Calculated properties

compound, space group, case, method, remark, result
Cd₂GeS₄, I4̄, -, r2SCAN meta-GGA, -, formation energy per atom -0.63 eV/atom
Hf₂₆O₄₉Se₃, P1, -, r2SCAN meta-GGA, -, Wulff area fraction of the main facet family 77 %
Hf₂AuB₃(0001) surface, P3̄m1, -, the study of adsorption in HSE06 (starting from r2SCAN's structures), -, HSE06 ΔE_ads(H) 0.11 eV; HSE06 adsorption energy of CO -0.42 eV; HSE06-calculated ΔE_H* − ΔE_CO* 0.52 eV
Pt₄InGe₃, Cmc2₁, -, r2SCAN meta-GGA, -, net magnetic moment μ 0.00 μB per atom
MoBe₂, Fd3̄m, -, "PBEsol, from the Fermi surface", -, mean free-carrier plasma frequency ωpl 3.32 eV
Ac₂MgGeO₆, R32, Ruᵢ, "r2SCAN, against HSE06's band edges", -, "EC − ED 1.70 eV; deepest defect transition level, from the nearer of the VBM and CBM 1.70 eV"
ordered Hf₀.₅Ti₁.₅N, Amm2, -, r2SCAN meta-GGA, -, D_calc 7.42 g cm⁻³; decomposition energy ΔEd (compound minus competing phases) 30 meV atom⁻¹; cohesive energy Ec 6.40 eV/atom; N(EF) 0.45 per eV per atom
SrCu₂O₂, I4₁/amd, -, optB86b-vdW, -, net magnetic moment μ 0.00 μB per atom
WMn₄Sb₄, I4/m, -, "r2SCAN, with faces that a learned potential relaxed and DFT didn't", -, 5 nm particle formation energy from slabs optimized with a machine learning potential rather than DFT 0.097 eV/atom
InTeI, P2₁/c, Mg_In, r2SCAN+rVV10, -, FWHM of the defect emission band at room temperature 0.47 eV; total Huang-Rhys (HR) factor of the defect centre 70.9
Ca2MgMoO6, P21/c, -, HSE06 hybrid DFT, -, calculated Eg^dir 4.01 eV
ErCuGe, P63mc, -, r2SCAN meta-GGA, -, formation energy per atom -0.77 eV/atom
TlNb3O8, P21/m, -, r2SCAN+rVV10, -, formation energy per atom -2.68 eV/atom
RbSrAu₃, Cmcm, -, r2SCAN meta-GGA, -, net magnetic moment μ 0.00 μB per atom
LuZr₂Pt₃Sn₂Bi(0 3 1) surface, Imm2, -, r2SCAN meta-GGA, may be polar, surface formation energy 1.57 J m⁻²
RbY₂AsTe₂, P3̄m1, -, HSE06 hybrid DFT, -, calculated VBM–CBM gap 0.60 eV